First-principles data

With r²SCAN+rVV10, we obtain for one C atom on free-standing graphene with a trivacancy (remark: barely checked against measurements) an atomic binding energy at the strongest binding site (free-atom reference, exothermic positive) of 10.92 eV and an energy of the deepest site relative to adsorption on the pristine sheet of -9.92 eV.
Calculations on monoclinic (P21/c) Hf0.5Zr0.5O2 with Y on 9.38% of the cation sites and V on 9.38% of the cation sites (stress-free, one quasi-random Hf13Zr13Y3V3O64 cell) with r²SCAN+rVV10 yield an average transverse effective charge Z*T of Y of 3.95 e, an average transverse effective charge Z*T of Hf of 5.26 e, an average transverse effective charge Z*T of Zr of 5.33 e, an average transverse effective charge Z*T of V of 5.56 e and an average transverse effective charge Z*T of O of -2.60 e.